Formula & Space group & Functional & Computed VBM–CBM gap [eV] \\
\hline
IrTeBr & C2/m & G0W0 with spin-orbit coupling & 1.37 \\
Mg2BN2Br & C2/c & HSE & 4.61 \\